Calculated properties

At the rev-vdW-DF2 level, solid Li2(hmds)2(C4H10O)2 (C4H10O has SMILES CCOCC) (molecular crystal, space group P-4n2, 2 formula units per primitive cell) shows a mean Li-O bond length of 1.925 Å, a mean bridged Li-Li distance of 2.439 Å, a mean Li-N bond length of 2.021 Å, a shortest intermolecular hydrogen–hydrogen contact distance of 2.19 Å, a shortest intermolecular d(C···H) of 3.07 Å and a shortest intermolecular carbon–carbon contact distance of 3.66 Å.

According to transition-state theory on rev-vdW-DF2//r2SCAN+rVV10, the reaction HfCl4 → HfCl3* + Cl* at a full inhibitor layer of 2,2,6,6-tetramethyl-3,5-heptanedione (enol) (bound by Hthd → C11H19O2* + ½ H2; 1.3 per nm²) on bare copper(111) (1.48 nm² cell, gas at 10 Pa) (remark: not checked against measurements; an unconfirmed saddle; includes a rearrangement of the surface; the inhibitors move aside, over an unknown barrier; with estimated vibrations) has a log10 of the site-normalized net reaction rate in s⁻¹ at 150 °C, with competing channels neglected of 4.2, a log10 of the site-normalized net reaction rate in s⁻¹ at 250 °C, with competing channels neglected of 4.1 and a log10 of the site-normalized net reaction rate in s⁻¹ at 350 °C, with competing channels neglected of 4.1.

According to HSE06+rVV10 on r2SCAN+rVV10 geometries, one Cu adatom on freestanding perfect h-BN monolayer with the in-plane lattice expanded by 4% biaxially (remark: the same calculation in r2SCAN+rVV10 missed its lab check) has a maximum binding energy over all sites, relative to the free atom (positive = bound) of 0.31 eV and a transition-state energy for penetration relative to the free atom of 5.06 eV.

According to r2SCAN+rVV10, the etch step (*O)3SiF + HCl(g) + H2O(g) → (*O)2SiClF + *OH + H2O(g) (HCl breaking the Si-O back bond, with H2O as the proton's relay) on amorphous SiO2 slab terminated with OH at an areal density of 4.1 nm⁻² (at the Si that starts bonded to F at 1.58, O at 1.60, O at 1.61 and O at 1.63 Å, whose 1.63 Å bond breaks, 1.45 nm² cell) (remark: one patch of a glass that a learned potential made; one site of one small amorphous model; the reference surface relaxed to a lower form; the surface is metastable, as it has a lower form) has a product Si-Cl bond length (new bond) of 2.01 Å and a product O-H bond length (new bond) of 0.96 Å.

At the RPBE on r2SCAN geometries level, Co_C in Ti2CN (No. 141) (an ordered alloy) (remark: not checked against measurements) shows a solution energy of Co relative to bulk Co and diamond of 4.02 eV.

At the RPBE//rev-vdW-DF2 level, NH2(a) → NH(a) + H(a) on the Si-terminated (111) face of TiSi2, Strukturbericht C54 shows an activation barrier relative to the adsorbed reactant of 1.21 eV.

At the r2SCAN+rVV10 level, AsH3 on clean Cu2O(111) (coverage 0.81 per nm², intact) (remark: not checked against measurements; distant slab atoms move, so it may depend on the cell's size; the surface is metastable, as it has a lower form) shows a binding energy to the surface (negative if bound) of -1.31 eV.

At the transition-state theory on ωB97M-V//r2SCAN+rVV10 level, bis(ethylcyclopentadienyl)ruthenium adsorbed on a full inhibitor layer of (dimethylamino)trimethylsilane (bound by SiMe3(NMe2) + H* → SiC3H9* + C2H7N; 3.0 per nm²) on hydroxylated monoclinic ZrO2(-111), with 4.5 bridging OH per nm² (1.33 nm² cell) (remark: not checked against measurements; with estimated vibrations) shows a log10 of the first-order rate constant for molecular desorption in s⁻¹ at 150 °C of 11.3 and a log10 of the first-order rate constant for molecular desorption in s⁻¹ at 250 °C of 12.7.